Computed values

TiMoCo5Pt (Pmm2) by DFT (PBEsol) → Debye temperature from elastic wave velocities 537.5 K
lithium lutetium sulfide (LiLuS2) (R-3m) by DFT (PBEsol) → Debye temperature from elastic wave velocities 320.3 K
In2PSb (Pmc21) by PET-MAD-S 1.6 (machine-learned potential) → Debye temperature from elastic wave velocities 221.9 K
CuSr2PAs (Cmc21) by r2SCAN meta-GGA → Debye temperature from elastic wave velocities 261.0 K
K2BrI (P4/mmm) by r2SCAN meta-GGA → Debye temperature from elastic wave velocities 154.0 K
FeSi2C6P6 (P-31m) by rVV10 → Debye temperature from elastic wave velocities 347.4 K
molybdenum tungsten carbide (MoWC2) (P-6m2) by DFT (PBEsol) → Debye temperature from elastic wave velocities 719.4 K
Mg10N4SeS3 (P1) by HSE06 hybrid DFT → Debye temperature from elastic wave velocities 530.7 K
Co-Pd compound CoPd2 (Immm) by DFT (PBEsol) → Debye temperature from elastic wave velocities 386.6 K
Mo-Co-Ni-Pt compound Mo4Co2NiPt (Pmm2) by DFT (PBEsol) → Debye temperature from elastic wave velocities 459.3 K
Pt-Ga-Pb compound Pt10GaPb (Pmmm) by r2SCAN meta-GGA → Debye temperature from elastic wave velocities 209.6 K
calcium iridium oxide (Ca2IrO4) (I4/mmm) by r2SCAN meta-GGA → Debye temperature from elastic wave velocities 430.4 K